First-principles data

r2SCAN run on C6H11I3N2O [P2_1/c, No. 14], under 2 GPa finished: lowest q = 0 optical phonon frequency ν_opt (minus sign if imaginary) = 15.09 cm^-1
MS0 run on Si4CN3 [Cmmm, No. 65] finished: volume = 9 Å^3/atom
SCAN+rVV10 run on C26H20N2O4Se4 [C2/c, No. 15] finished: formation enthalpy = -0.1 eV atom⁻¹
PET-OMat-S (machine-learned potential) run on Ta-Os-Fe compound Ta4OsFe3 [P4/mmm, No. 123] finished: lowest q = 0 optical phonon frequency ν_opt (minus sign if imaginary) = 98.54 cm^-1
HSE06 run on Ca2Sc3O6 [C2/m] finished: formation enthalpy = -3.3 eV atom⁻¹
SevenNet-0 (machine-learned potential) run on calcium copper silicide CaCu3Si2 [C2/m, No. 12] finished: volume = 16 Å^3/atom
M06-SX run on Ag2CuAsS4 [Ama2, No. 40] finished: calculated band gap = 0.0 eV
vdW-DF-cx run on indium germanide In2Ge [Fm-3m, No. 225] finished: formation enthalpy = 0.1 eV atom⁻¹